Calculated properties

Task: estimate the RPBE on r2SCAN geometries result for Ta-site Bi in amorphous Ta50Si20N30 (mean value over the sites sampled) (remark: not checked against measurements; a learned potential made the glass; some hops differ from the host atom's; sites were chosen for an easy hop of the host's atom).
Answer: binding energy to a neighboring Ta vacancy (positive = attractive) 1.05 eV

Task: estimate the r2SCAN meta-GGA result for K on Ta's site in amorphous Ta50Si20N30 (mean over sites) (remark: not checked against measurements; a learned potential made the glass; some hops differ from the host atom's; only 2 sites gave a value; sites were chosen for an easy hop of the host's atom).
Answer: binding energy to a neighboring Ta vacancy (positive = attractive) 1.34 eV